crystal & symmetry & case & method & remark & result \\
\hline
monoclinic Pd$_{2}$Au$_{3}$ & C2/m & - & PBEsol & - & minimum nearest-neighbour distance 2.794 angstrom \\
hexagonal ZnAg$_{3}$ & P6$_{3}$/mmc & V$_\text{Zn}^{×}$, 24-atom cell & LDA & doubtful & N(E) within ~0.4 eV of E$_{F}$ 0.303 states/eV per atom \\